Simulation summary

Formula & Symmetry & Case & Method & Result & measured \\
\hline
rhombohedral scandium iridium silicide ScIr$_3$Si$_7$ & R-3c & - & DFT (r2SCAN) & ρ$_{calc}$ 8.36 g/cc; energy above the convex hull of competing phases -48 meV per atom; cohesive energy per atom 5.98 eV/atom; density of states at the Fermi energy 0.04 per eV per atom & density = 8.403 g/cm³ (from lattice constants, X-ray diffraction) \\
hexagonal intermetallic Ba$_3$Ga$_2$Al$_3$ & P6$_3$/mmc & - & DFT (r2SCAN) & heat of formation -0.43 eV/atom & - \\
orthorhombic tantalum nickel telluride TaNi$_2$Te$_2$ & Pnma & - & r2SCAN+rVV10 & heat of formation -0.39 eV/atom & - \\
AgTa2F12 & P-1 & - & hybrid DFT (HSE06) & calculated band gap 3.19 eV & - \\
tetragonal barium niobium oxide BaNb$_4$O$_6$ & P4/mmm & - & PBEsol+DMFT at 600 K with a fixed double counting & DMFT magnetic-ion character of the band-edge states (lesser of the two edge values, 0 if there is no gap or a broad band defines it) 0.00 % & - \\
monoclinic KY(CO$_3$)$_2$ & C2/c & - & hybrid DFT (HSE06) & calculated direct band gap 6.19 eV & - \\
monoclinic cesium yttrium copper telluride CsY$_3$Cu$_2$Te$_6$ & C2/m & - & AMSET (on r2SCAN's bands) & μ$_n$ in the cell 19.4 cm²/Vs; μ$_h$ in the photovoltaic cell 37.0 cm²/Vs & - \\
monoclinic ordered Na$_{0.5}$Li$_{0.5}$VO$_3$ & C2/c & - & DFT (r2SCAN) & magnetic moment 0.00 μB per atom & - \\
orthorhombic P$_4$Se$_5$ & Pna2$_1$ & (011)-oriented surface & r2SCAN+D4 & E$_{surf}$ 0.17 J m⁻² & - \\
orthorhombic strontium sulfide SrS$_3$ & Aea2 & - & an optimally tuned hybrid with spin-orbit coupling & calculated band gap 3.01 eV & - \\
trigonal lithium magnesium aluminum hydride LiMgAlH$_6$ & P321 & - & r2SCANh & heat of formation -0.26 eV/atom & formation enthalpy = -186.4 kJ/mol \\
RbBr4 & P1 & - & G0W0 with the Bethe-Salpeter equation (from r2SCAN) & calculated G0W0+BSE optical gap 2.58 eV; lowest direct exciton energy (G0W0+BSE) 2.61 eV; calculated binding energy of the exciton associated with the optical gap 1.16 eV & - \\